Calculated properties

Task: estimate the r2SCAN+rVV10 result for a surface Si atom (bonded to 3 Si, and to Ge of the adsorbate; 0.3 Å below the adsorbate-free surface's top heavy atom) beside reacted GeH4 (split into GeH3 (on Si) and H (on Si)) on pristine p(2×2)-reconstructed Si(100) with buckled dimers (adsorption density 0.85 nm⁻²) (remark: other products may be lower).
Answer: minimum bond distance r$_{min}$(Si–Si) 2.35 Å, longest Si–Si bond length 2.38 Å and distance from surface Si to the bonded Ge atom of the adsorbate 2.37 Å